Calculated properties

[r²SCAN] LaIrGe2 (Cmcm): heat of formation = -0.90 eV atom⁻¹
[r²SCAN] Sc2Se3 (Immm): mass per unit volume = 4.43 g/cm3, energy relative to the most stable decomposition products = 27 meV atom⁻¹, cohesive energy = 5.07 eV atom⁻¹; vs experiment: Sc2Se3 (Fddd): cohesive energy = 4.91 eV per atom (heats of formation); Sc2Se3 (Sc2S3 type, orthorhombic, Fddd): density = 4.55 g/cm³ (298 K)
[r2SCAN+rVV10] RbLiTlAsO4 (Cmc21): average volume per atom = 16.4 Å³/atom
[r²SCAN] K3TlO2 (Imm2): average volume per atom = 24.8 Å³/atom
[r²SCAN] KInF4 (Cmc21): ε_inf = 2.01, lowest zone-center optical phonon frequency = 40 1/cm, highest Γ-point phonon frequency including LO–TO splitting = 569 1/cm, mean wavenumber of the polar vibrational modes = 93 1/cm
[r²SCAN] Lu5YPd4 (P4/mmm): average volume per atom = 22.4 Å³/atom
[a learned potential, quasi-harmonic to first order, on a structure that the potential relaxed and DFT didn't] LaNiAsN (P4/nmm): thermal expansion coefficient along the c axis at room temperature from a machine-learned potential = 4.1 10⁻⁶/K
[r²SCAN] Cs2UO2Br4 (C2/m): mass per unit volume = 4.02 g/cm3, energy relative to the most stable decomposition products = 13 meV atom⁻¹, cohesive energy = 4.28 eV atom⁻¹
[Boltzmann equation in PET-MAD, on a structure that the potential relaxed and DFT didn't] CaBe2As2 (P-3m1), temperature: 300, grain: 50: off-diagonal share of the lattice thermal conductivity at room temperature in an MLIP-based BTE calculation = 1 %, Γ_4ph/Γ_total of heat-carrying modes (300 K, BTE, ML potential) = 15 %, thermal-conductivity-weighted median phonon mean free path at room temperature from the BTE with a machine-learning interatomic potential = 46.5 nm, average lattice thermal conductivity at room temperature for a grain size of 50 nm (BTE, machine-learning potential) = 11.6 W m-1 K-1
[PBE] CaPd2Al3 (P6/mmm), wavelength: 633, thickness: 10: minimum plasma energy over polarizations = 5.28 eV, reflectance R at λ = 633 nm = 55 %, localized surface plasmon resonance quality factor −ε1/ε2 at 633 nm = 0.44, L* colour parameter = 77, redness (a*) = 0.00, CIELAB yellow-blue coordinate b* = 12
[r2SCAN+rVV10] ordered Hg0.25Cd0.75S (P-3m1): average volume per atom = 25.7 Å³/atom
[HSE06] elpasolite Cs2NaLaBr6 (Fm-3m): computed minimum direct energy gap = 5.51 eV
[HSE06] Cd2Si2SbAs3 (C2): computed minimum direct energy gap = 1.09 eV, computed band gap in the presence of spin-orbit coupling = 1.02 eV, mass per unit volume = 5.12 g/cm3, energy relative to the most stable decomposition products = 33 meV atom⁻¹
[DD-r2SCANH with spin-orbit coupling] LiNbO3-type ZnSnO3 (R3c): Eg^dir − Eg (DD-r2SCANH) = 0.00 eV
[r²SCAN] Bi2HgSn2F4 (I4/mmm): average volume per atom = 25.0 Å³/atom
[PBEsol] ordered KTa0.5Nb0.5O3 (R3m): net magnetic moment μ = 0.00 Bohr magnetons per atom
[r2SCAN+rVV10] NaMg5As (P4/nmm): majority-minus-minority spin polarisation of the current = 0.0 %, root mean square Fermi velocity = 6.10 10⁵ m/s, minimum plasma frequency over all directions = 1.72 eV, resistivity–mean free path product = 19.2 10⁻¹⁶ Ω m², best-axis resistivity scaling figure of merit ρ0 × λ = 13.9 10⁻¹⁶ Ω m², ρλ along the worst axis = 83.8 10⁻¹⁶ Ω m²
[rev-vdW-DF2] LiSi2N3 (Cmc21): heat of formation = -1.25 eV atom⁻¹
[anisotropic Eliashberg theory in PBEsol] LiGaAl (Cmmm): Tc (aniso. Eliashberg) = 1.5 K
[r²SCAN] ThPaAl4 (F-43m): mass per unit volume = 7.71 g/cm3, energy relative to the most stable decomposition products = 66 meV atom⁻¹, cohesive energy = 4.80 eV atom⁻¹, DOS at the Fermi level = 0.99 per eV per atom
[r²SCAN] Ac3Cu2Ge4 (C2/m): compression modulus = 77 GPa
[r²SCAN] LiMgIn4 (I4/mcm): average volume per atom = 23.5 Å³/atom
[PBEsol] TiRh5Ir4 (R-3m): mean linear thermal expansion coefficient at room temperature (full QHA, PBEsol) = 7.6 10⁻⁶/K, PBEsol thermal expansion mode cancellation ratio −α_neg/α_pos at room temperature = 0.0 %, mismatch of mean αL(300–1000 K) with 8 × 10⁻⁶ K⁻¹ (DFT-PBEsol) = 0.3 10⁻⁶/K
[r2SCAN+rVV10] RbCdSb (P4/nmm): net magnetic moment μ = 0.00 Bohr magnetons per atom
[HSE06+D3] HgBeF2 (Fd-3m): computed minimum direct energy gap = 2.75 eV, mass per unit volume = 7.90 g/cm3
[r2SCAN+rVV10] Cs4PdAu2H12 (P4/mmm): net magnetic moment μ = 0.00 Bohr magnetons per atom
[r²SCAN] Ta3O7F (Pmma): ε_inf = 4.57
[r2SCAN+rVV10] NaBeF3 (C2221): lowest zone-center optical phonon frequency = 84 1/cm, highest Γ-point phonon frequency including LO–TO splitting = 1063 1/cm
[r²SCAN] NdPaO4 (P4/mmm): heat of formation = -3.93 eV atom⁻¹
[HSE06+D3] ordered K0.5Na0.5H (I41/amd): computed minimum direct energy gap = 4.84 eV, mass per unit volume = 1.57 g/cm3, energy relative to the most stable decomposition products = 41 meV atom⁻¹
[r²SCAN] YbPtZn (Pnma): mass per unit volume = 12.57 g/cm3, energy relative to the most stable decomposition products = -59 meV atom⁻¹, cohesive energy = 4.04 eV atom⁻¹, DOS at the Fermi level = 0.65 per eV per atom
[BSE on r2SCAN] (HF)4(ClF) (P1): BSE core-exciton binding energy of the first Cl K-edge peak = 7.3 eV